First-principles data

We ran r²SCAN+rVV10 on In7TaSe20 (P1) and found that its crystallographic density Dx is 5.27 g cm⁻³, its energy relative to competing phases is 102 meV atom⁻¹ and its E_coh is 3.32 eV/atom. When Al8As7N (F-43m) is calculated with r2SCAN meta-GGA, the calculated bandgap is 0.1 eV.